Calculated properties

Calculations on $\mathrm{Cd_{In}}$ (next to 4 Sb) in Ga$_{4}$In$_{2}$PSb$_{5}$ (Pm, No. 6) (1/4 substitution) with r²SCAN (remark: doubtful: it includes the strain energy of another functional's geometry) yield a ΔE$_{sub}$ of 0.52 eV.

With r²SCAN, we obtain for $\mathrm{K_{Cs}}$ in AgCsF$_{3}$ (I4/mcm, No. 140) (1/6 substitution) a ΔE$_{sub}$ of 0.23 eV.

With PET-OMat-S (machine-learned potential), we obtain for C substituting for N in MoN (P63/mmc) (1 in 16) a ΔE$_{sub}$ of 0.39 eV.

With DFT-LDA, we obtain for Ge substituting for Ga in GaP (P3m1) (1 in 18) (remark: doubtful: it includes the strain energy of another functional's geometry) a ΔE$_{sub}$ of 1.37 eV.

Calculations on $\mathrm{Li_{Na}}$ in MgNaBO$_{3}$ (C2/c, No. 15) (1/6 substitution) with GGA-PBEsol yield a ΔE$_{sub}$ of -0.05 eV.

With GGA-PBEsol, we obtain for Mn substituting for Zr in ZrTa2C3 (P-3m1) (1 in 4) a ΔE$_{sub}$ of 3.67 eV.

Calculations on $\mathrm{Cl_{S}}$ (site 1 of 5) in Sn$_{3}$S$_{5}$Se (P3m1, No. 156) (1/20 substitution) with PET-OMat-S+D3(BJ) (machine-learned potential) yield a ΔE$_{sub}$ of -0.69 eV.

Calculations on $\mathrm{Sn_{Al}}$ in AlInTe$_{3}$ (R$\bar{3}$, No. 148) (1/6 substitution) with PBE+D3 (remark: doubtful: it includes the strain energy of another functional's geometry) yield a ΔE$_{sub}$ of 0.89 eV.

Calculations on $\mathrm{In_{Ge}}$ in rutile germanium dioxide (1/8 substitution) with SevenNet-0 (machine-learned potential) yield a ΔE$_{sub}$ of 2.53 eV.

With r2SCAN+D3(BJ), we obtain for $\mathrm{Ag_{Zn}}$ (site 2 of 2) in Zn$_{2}$HgCd$_{2}$S$_{5}$ (R3m, No. 160) (1/8 substitution) (remark: doubtful: it includes the strain energy of another functional's geometry) a ΔE$_{sub}$ of 2.41 eV.

With rev-vdW-DF2, we obtain for $\mathrm{Sb_{Se}}$ (next to 3 W) in TaWSe$_{2}$Te$_{2}$ (P3m1, No. 156) (1/8 substitution) a ΔE$_{sub}$ of 1.71 eV.

With rev-vdW-DF2, we obtain for Br substituting for Cl in BeCl2 (C2/c) (1 in 20) (remark: doubtful: it relaxed to a cell whose proportions differ from the given one's by over 8%) a ΔE$_{sub}$ of 0.51 eV.

With r2SCAN+D4, we obtain for $\mathrm{Si_{Ga}}$ in GaTh$_{2}$ (I4/mcm, No. 140) (1/8 substitution) a ΔE$_{sub}$ of -0.40 eV.

With r2SCAN+rVV10+SOC, we obtain for $\mathrm{Al_{Si}}$ (site 1 of 2) in HfSiC$_{2}$ (P3m1, No. 156) (1/8 substitution) (remark: doubtful: it includes the strain energy of another functional's geometry) a ΔE$_{sub}$ of 1.04 eV.

Calculations on $\mathrm{C_{N}}$ (next to 2 Al and 4 Ga) in GaAl$_{2}$N$_{3}$ (I4/mmm, No. 139) (1/15 substitution) with MACE-MPA-0+D3(BJ) (machine-learned potential) yield a ΔE$_{sub}$ of 2.85 eV.

Calculations on Pb substituting for Si in SrSi2 (P4132) (1 in 16) with DFT-LDA yield a ΔE$_{sub}$ of 0.93 eV.